Computed values

[LDA] 1T-CrTe₂ (P3̄m1), isolated sheet, 1 layer: DOS near E_F (about ±0.2 eV) = 0.716 states/eV per atom, near-E_F spin polarization = 73.68 %, largest atomic spin magnetic moment = 2.443 Bohr magnetons